## ordered GaP0.5As0.5 (P21/m), V_Ga^{0} defect (next to 1 As, 1 Ga and 2 P), 32-atom host supercell
DFT (r2SCAN) results
mean radial displacement of the defect's first coordination shell (positive outward): 0.034 angstrom
displacement d_max of the most displaced host atom: 0.574 angstrom

## S5Se3TaW3 (Pm), Mo_W defect (next to 2 S and 4 Se), 1/6 substitution
r2SCAN+SOC results
remark: doubtful: it includes the strain energy of another functional's geometry
ΔE_sub: -0.40 eV

## Zr4V3N7 (R3m), S substituting for N (site 7 of 7), 14.3% S
DFT (r2SCAN) results
remark: doubtful: the cells may be in different spin or electronic states, so their differences needn't come from the stated change
lattice parameter a: 3.198 angstrom
per-atom volume change ΔV/V_0: 9.586 %

## Ca3La3Pd4 (C2), Pt_Pd defect (site 1 of 3), 1/12 substitution
DFT (r2SCAN) results
DOS within ~0.4 eV of E_F: 0.722 states/eV per atom

## Co3Ge2Si (P6/mmm)
DFT (PBEsol) results
mean atomic volume: 13.1 Å³/atom

## C3Si2Ti(100) (Imm2), 9.4 Å thick film
hybrid DFT (HSE06) results
mean NN distance: 1.864 angstrom
slab thickness between the outermost nuclei: 8.152 angstrom
minimum nearest-neighbour distance: 1.792 angstrom

## CrHfP(10-10) (P-62m), 5.7 Å thick film
DFT (r2SCAN) results
remark: doubtful: it includes the strain energy of another functional's geometry
surface energy σ: 2.14 J m-2

## ferroelectric LiO3Ta (R3c), Sc_Li defect, 1/8 substitution
DFT (r2SCAN) results
remark: doubtful: the moment doesn't fit the electron count, so bands are partly filled on this k-mesh
M_tot per cell: 0.724 Bohr magnetons
maximum spin magnetic moment on a single atom: 0.100 Bohr magnetons

## Au4Rh, slab model of the (101) surface, slab thickness ca. 10 Å, Miller indices {531} referred to the underlying cubic lattice
BEEF-vdW results
electron work function: 5.48 eV

## Zr3PtN (Cmcm), (110) surface, 6.4 Å film
DFT (r2SCAN) results
electron work function: 3.32 eV

## Cu2Al2Se2TeS (P1)
MS2 results
remark: doubtful: it includes the strain energy of another functional's geometry
CuAlSeTe–CuAlSeS mixing energy (Cc endmembers as reference): 17.02 meV per atom

## GaPt4Sn(101) (P4/mmm), 13.7 Å thick film
DFT (r2SCAN) results
electron work function: 4.63 eV

## CrPd9Cu2 (P4/mmm), neutral Pd-on-Cr antisite, 48-atom cell
DFT (r2SCAN) results
remark: not the ground state
DOS within ~0.4 eV of E_F: 1.071 states/eV per atom
spin polarization P close to the Fermi level: 18.78 %
maximum spin magnetic moment on a single atom: 3.431 Bohr magnetons

## RuTi3(010) (Immm), 4.4 Å thick film
PET-OMAD-S (machine-learned potential) results
surface energy σ: 2.01 J m-2

## C2Ga13 (R-3m)
r2SCAN+SOC results
mean atomic volume: 19.4 Å³/atom

## Ti5WMn4 (P4/mmm), (110) surface, 8.4 Å film
DFT (PBEsol) results
DOS within ~0.2 eV of E_F: 1.158 states/eV per atom
spin polarization P close to the Fermi level: -23.69 %
maximum spin magnetic moment on a single atom: 1.929 Bohr magnetons

## Sr3Cr2O8 (C2), (100) surface, 4.3 Å film
DFT (PBEsol) results
magnetic moment per atom: 0.15 μ_B/atom

## D019 AlTi3, Rh_Al defect, 1/6 substitution
hybrid DFT (HSE06) results
calculated occupied-unoccupied gap: 0.000 eV

## CrHf2N3(001) (I4/mmm), 13.1 Å thick film
MS-B86bl results
remark: doubtful: it includes the strain energy of another functional's geometry
surface energy σ: 0.94 J m-2

## BaPdS2(110) (Cmcm), 5.7 Å thick film
SevenNet-0+D3(BJ) (machine-learned potential) results
surface energy σ: 0.51 J m-2

## ordered In0.2Al0.8N (Imm2), In_Al^{0} defect (site 1 of 2), 50 atoms per supercell, pure elements as reference
SevenNet-0 (machine-learned potential) results
ΔE_f: 3.51 eV

## AsCsPb (R3m)
PET-OMAD-S+D3(BJ) (machine-learned potential) results
Voigt–Reuss–Hill shear modulus: 13.82 GPa
E_Hill: 35.20 GPa
elastic constant C11: 41.33 GPa
elastic constant C12: 22.05 GPa
elastic constant C13: 15.89 GPa
elastic constant C33: 42.86 GPa

## GaPd2Sr2 (Immm)
hybrid DFT (HSE06) results
DOS within ~0.2 eV of E_F: 0.385 states/eV per atom

## Hf5N5Ti (C2/m)
hybrid DFT (HSE06) results
calculated band-gap energy: 0.00 eV